DFT results

RbPtO6I in P312, (11-20) surface, 7.8 Å film
functional: vdW-DF2
electron affinity: 5.17 eV

KHSe3 in P-1, (001) surface, 6.3 Å film
functional: r2SCAN
electron affinity: 3.56 eV

Bi5SbSe3Te6 in Cm, no. 8, 2D sheet, 2-layer
functional: r2SCAN+D3(BJ)
remark: doubtful
electron affinity: 4.77 eV

AlBAs2 in P-4m2, (100) surface, 9.1 Å film
functional: r2SCAN
electron affinity: 4.55 eV

Al2AsSb in P3m1, (11-20) surface, 8.3 Å film
functional: vdW-DF3-opt1
electron affinity: 3.93 eV

IrIn2O6 (001) in P4_2/mnm, no. 136, 19.7 Å slab
functional: HSE06
remark: doubtful
electron affinity: 4.85 eV

Cs2PbF2Cl2 in I4/mmm, (100) surface, 7.3 Å film
functional: HSE06
electron affinity: 1.16 eV

B3N2P (100) in I-4m2, no. 119, 5.5 Å slab
functional: r2SCAN
electron affinity: 4.18 eV

ordered AlP0.4Sb0.6 (11-20) in R3m, no. 160, 8.3 Å slab
functional: r2SCAN
electron affinity: 4.14 eV

K2MnCl4Br2 in I4/mmm, (101) surface, 5.7 Å film
functional: vdW-DF-C09
electron affinity: 5.11 eV

YSiTe3 in P-31m, no. 162, 2D sheet, 3-layer
functional: rVV10
electron affinity: 4.88 eV

GeAsSe in C2/m, sheet, 1 layer
functional: HISS
electron affinity: 3.84 eV

PbO in P6_3mc, no. 186, 2D sheet, 4-layer
functional: HISS
remark: doubtful
electron affinity: 2.13 eV

ScInZnSe3 (110) in Cmcm, no. 63, 3.7 Å slab
functional: optPBE-vdW
electron affinity: 4.00 eV

HfZr3S8 in P2/m, sheet, 2 layers
functional: HSE03
electron affinity: 5.19 eV

GaAl2N3, (010) film, about 14 Å thick ({110} on the underlying cubic axes), with Sc for the outermost Al
functional: PBEsol
electron affinity: 2.12 eV

ordered GaP0.75Sb0.25 (100) in I-42m, no. 121, 8.4 Å slab
functional: HSE06
remark: doubtful: the cells may differ in a second way, such as a distortion that only some of them made, so their differences needn't come from the stated change
electron affinity: 4.65 eV

AsP5, 2D sheet
functional: LAK
remark: doubtful
electron affinity: 4.02 eV

ZnPo in F-43m, (110) surface, 20.0 Å film
functional: PBEsol
electron affinity: 4.29 eV

Y2ScInN4 in Pmm2, (110) surface, 8.4 Å film
functional: r2SCAN+D3(BJ)
electron affinity: 2.88 eV

TiSiO4, (010)-oriented slab, film thickness ~9 Å, plane indexed on the ordered lattice, S replacing the outermost O atoms
functional: HSE06
electron affinity: 5.56 eV

YAlN2 in Pna21, (010) surface, 10.5 Å film
functional: mBEEF
electron affinity: 1.76 eV

Mg2CdZnSe4 (010) in Cm, no. 8, 4.2 Å slab
functional: HSE06
electron affinity: 3.13 eV

ordered GaSe0.5S0.5, 2D sheet
functional: PBEsol
electron affinity: 3.78 eV